DFT results

crystal; symmetry; system; theory; calculated smallest direct gap [eV]; lab value
SnBr2I2; C2/c; at 3 GPa; GLLB-SC; 2.978; -
SnGeSi6; Amm2; -; HSE06 hybrid DFT; 0.998; -
2H-WS2; P63/mmc; at 1.5 GPa; HSE06+D3(BJ); 2.277; WS2 (P63/mmc) at ambient pressure: smallest direct gap = 1.98 eV (300 K, A exciton transition energy, exciton binding not added)
YAlN2; P3m1; -0.5% biaxial strain parallel to (10-10); DD-RSH-CAM; 3.858; -
YCuOSe; P4/nmm; -; LDA (VWN); 1.283; optical gap = 2.58 eV (polycrystal, bulk)
Bi2AsPSe8; P1; -; vdW-DF3-opt2; 0.755; -
HgZn4Te5; R3m; +3% strain applied along the [1-100] axis; HLE17; 0.843; -
Be3ZnSe4; P-43m; at p = 10 GPa; HSE06 hybrid DFT; 3.323; -